compound & space group & method & remark & result \\
\hline
C16H10N4O4 & P-1 & r²SCAN+rVV10 & - & hull distance 319 meV per atom; crystal binding energy relative to isolated atoms 5.33 eV atom⁻¹; ρ 1.49 g/cm^3 \\
Ag2AlGa & Pmm2 & r2SCAN & metallic, and in good metals electrons carry most of the heat & B/G 2.68; longitudinal sound velocity 4.26 km/s; transverse sound velocity 2.13 km/s; mean sound speed 2.38 km/s; T_Debye 278 K; κ_min 0.73 W/(m·K) \\
In3Ir2Mg3Ni & P-62m & r2SCAN & - & ε_2^inter(0.5 eV) 102; ε_2^inter(0.75 eV) 46; ε_2^inter(1 eV) 45; ε_2^inter(1.25 eV) 29; ε_2^inter(1.5 eV) 21; ε_2^inter(2 eV) 14 \\
Se5SiY5 & C2/m & r²SCAN+rVV10 & - & ε_2^inter(0.5 eV) 2.1; ε_2^inter(0.75 eV) 0.76; ε_2^inter(1 eV) 2.6; ε_2^inter(1.25 eV) 1.9; ε_2^inter(1.5 eV) 3.1; ε_2^inter(2 eV) 5.4 \\
Fe2MoV & P4/mmm & r2SCAN & - & unscreened Drude plasma energy 4.86 eV; lowest of the three principal unscreened plasma energies 4.36 eV; energy of the lowest-lying plasmon 9.48 eV; plasmonic quality factor −ε_1/ε_2 at 633 nm 0.13; solar absorptance α_s (opaque) 39 %; luminous transmittance T_lum for a 10 nm thin film 22 % \\
Au2HgTh & Fm-3m & r2SCAN & - & ε_2^inter(0.5 eV) 73; ε_2^inter(0.75 eV) 59; ε_2^inter(1 eV) 39; ε_2^inter(1.25 eV) 14; ε_2^inter(1.5 eV) 11; ε_2^inter(2 eV) 5.9 \\
CuNaO8Re2 & C2/m & r²SCAN shifted to the HSE06 gap & - & static refractive index n(0) 2.15; high-frequency dielectric constant ε_∞ 4.61; real refractive index (589 nm) 2.51; Δn(λ → ∞) 0.448; refractive-index anisotropy at 589 nm 0.961; energy at which direct absorption first reaches 1 per micrometre 2.21 eV \\
Ba2AsP & Cm & r²SCAN+rVV10 & - & 3p orbital population per P atom (occupied states) 4.5; barycentre of the filled part of the P 3p band referenced to the valence band edge E_v -2.46 eV \\